Calculations on Tl$_{3}$TaSe$_{4}$ [I$\bar{4}$3m] with vdW-DF-cx yield a formation energy from the elements of -0.53 eV atom⁻¹.
Calculations on AgSe$_{2}$O$_{5}$ [C2/c] with PBE+D3 yield a formation energy from the elements of -0.60 eV atom⁻¹.